Simulation summary

inward diffusive transport of oxygen at the stepped (10-15)-oriented Ru surface (the most weakly bound atom of an adsorbed layer of 14.8 O atoms/nm² (15 per cell), with the others left on the surface, from its most stable site up to 2.15 Å deep to that 2.15 to 4.3 Å deep) was studied in RPBE + harmonic transition-state theory on rescaled rev-vdW-DF2 geometries and vibrations (remark: not checked against measurements), where its decimal logarithm of the rate constant k in reciprocal seconds at 200 °C equals -12.8, its decimal logarithm of the rate constant k in reciprocal seconds at 300 °C equals -8.3 and its decimal logarithm of the rate constant k in reciprocal seconds at 400 °C equals -5.2. Within RPBE + harmonic transition-state theory on rescaled rev-vdW-DF2 geometries and vibrations, outward migration of oxygen at the Si/Ti-terminated (0001) surface of Ti<sub>5</sub>Si<sub>3</sub> (2.1 O atoms/nm², from its most stable site up to 2.15 Å deep to that on the surface) (remark: not checked against measurements) is found to have a decimal logarithm of the rate constant k in reciprocal seconds at 200 °C of -0.1, a decimal logarithm of the rate constant k in reciprocal seconds at 300 °C of 2.2 and a decimal logarithm of the rate constant k in reciprocal seconds at 400 °C of 3.8.